GaN, Fe–Zn complex (FeGa–ZnGa), most stable geometry for each charge state
functional: HSE06 hybrid DFT
remark: not checked against measurements
change in defect formation energy at -1.5% volumetric strain under hydrostatic deformation, charge state 0: 34 meV
change in defect formation energy at +1.5% volumetric strain under hydrostatic deformation, charge state 0: -36 meV
change in defect formation energy at -2% biaxial strain in the (001) plane for charge state 0: -14 meV
change in defect formation energy at +2% biaxial strain in the (001) plane for charge state 0: -47 meV
change in defect formation energy at -1% strain under uniaxial stress along [100] for charge state 0, most favorable orientation: -39 meV
change in defect formation energy at +1% strain under uniaxial stress along [100] for charge state 0, most favorable orientation: -27 meV

GaAs, Au interstitial (Au_i), most stable geometry for each charge state
functional: HSE06 hybrid DFT
formation energy change ΔE_form at the VBM for defect charge +1 and a -1.5% hydrostatic change in cell volume: 156 meV
formation energy change ΔE_form at the VBM for defect charge +1 and a +1.5% hydrostatic change in cell volume: -149 meV
change in defect formation energy at -2% biaxial strain in the (001) plane, most favorable orientation, charge state +1, Fermi level at the VBM: 324 meV
change in defect formation energy at +2% biaxial strain in the (001) plane, most favorable orientation, charge state +1, Fermi level at the VBM: -88 meV
formation enthalpy change of the defect in charge state +1 with uniaxial loading along [110] to -1% strain, preferred orientation, Fermi energy at the valence-band edge: 108 meV
formation enthalpy change of the defect in charge state +1 with uniaxial loading along [110] to +1% strain, preferred orientation, Fermi energy at the valence-band edge: -31 meV

α-quartz SiO2, N–Zr complex (NO–ZrSi), most stable geometry for each charge state
functional: HSE06 hybrid DFT
remark: depends on the cell's size; not checked against measurements
formation energy change ΔE_form at the VBM for defect charge +1 and a -1.5% hydrostatic change in cell volume: 25 meV
formation energy change ΔE_form at the VBM for defect charge +1 and a +1.5% hydrostatic change in cell volume: -10 meV
formation energy at -2% (001) biaxial strain relative to the unstrained crystal, charge state +1, Fermi level at the valence band maximum: 196 meV
formation energy at +2% (001) biaxial strain relative to the unstrained crystal, charge state +1, Fermi level at the valence band maximum: -114 meV
formation enthalpy change of the defect in charge state +1 with uniaxial loading along [100] to -1% strain, preferred orientation, Fermi energy at the valence-band edge: -43 meV
formation enthalpy change of the defect in charge state +1 with uniaxial loading along [100] to +1% strain, preferred orientation, Fermi energy at the valence-band edge: -100 meV

InP, Be–O complex (BeIn–OP), most stable geometry for each charge state
functional: HSE06 hybrid DFT
change in defect formation energy at -1.5% volumetric strain under hydrostatic deformation, charge state 0: -208 meV
change in defect formation energy at +1.5% volumetric strain under hydrostatic deformation, charge state 0: 196 meV
change in defect formation energy at -2% biaxial strain in the (001) plane, most favorable orientation, charge state 0: -273 meV
change in defect formation energy at +2% biaxial strain in the (001) plane, most favorable orientation, charge state 0: 230 meV
change in defect formation energy at -1% strain under uniaxial stress along [110] for charge state 0, most favorable orientation: -107 meV
change in defect formation energy at +1% strain under uniaxial stress along [110] for charge state 0, most favorable orientation: 14 meV